Within r²SCAN, Mo6PtNi2 in P-3m1 is found to have a density of states N(E) averaged over approximately EF ± 0.2 eV of 1.040 states/eV per atom.